Task: estimate the PBE result for tetragonal KRbCl2 (P4/mmm) (under uniaxial strain of +0.5% in the [100] direction).
Answer: ΔE vs. the undeformed cell 0.048 meV/atom and uniaxial normal stress (compression negative) 0.088 GPa

Task: estimate the PBEsol result for orthorhombic CoMgO2 (Pmc21) ((001) plane strained biaxially by -1.5%).
Answer: unit-cell edge length a 3.188 angstrom, b-axis lattice constant 5.468 angstrom, unit-cell parameter c 5.232 angstrom, D_calc 4.196 g/cm3, average nearest-neighbor distance 1.940 angstrom and shortest O nearest-neighbour distance 1.936 angstrom

Q: What does PBE give for cubic W3Ta5 (Im-3m)?
A: The atomic volume is 17.3 Å³/atom.

Task: estimate the rev-vdW-DF2 result for trigonal ScGe2SbTe5 (P3m1) (under biaxial strain of +3% in the (0001) plane, other dimensions fixed).
Answer: hole effective mass mh* harmonically averaged over directions 0.215 m_e, ΔE vs. the undeformed cell 15.32 meV/atom and mean in-plane stress (negative in compression) 2.654 GPa

Q: What does PBE give for CsCl (Pm-3m) (-4.5% biaxial strain in the (110) plane)?
A: The ΔE vs. the undeformed cell is 16.17 meV/atom and the mean in-plane stress (negative in compression) is -1.676 GPa.

Task: estimate the PBE result for trigonal SiC (P3m1) ((10-10) plane strained biaxially by -1.5%).
Answer: hole effective mass mh* harmonically averaged over directions 0.557 m_e, ΔE vs. the undeformed cell 8.828 meV/atom and mean in-plane stress (negative in compression) -8.431 GPa
Measurements on unstrained SiC (6H, P63mc) find a hole mass of 1 m_e (single overall value).

Task: estimate the PBE+U result for tetragonal Eu4LiSb2 (I-42d).
Answer: atomic volume 35.5 Å³/atom

Q: What does PBE+D3(BJ) give for hexagonal ZnCdSi (P-6m2) (under 12 GPa)?
A: The theoretical energy band gap is 0.00 eV.

Task: estimate the r2SCAN result for trigonal Ga3InSe4 (P3m1) (in the unit cell of InGa3S4).
Answer: hole effective mass mh* harmonically averaged over directions 0.343 m_e

Task: estimate the PBEsol result for MoSi4C5 (P3m1).
Answer: E_f -0.04 eV atom⁻¹

Task: estimate the GLLB-SC result for GaAlS3 (Cc).
Answer: theoretical direct band gap 4.059 eV

Task: estimate the r2SCAN result for a 2D slab of Sc2SeTe2.
Answer: EA 4.97 eV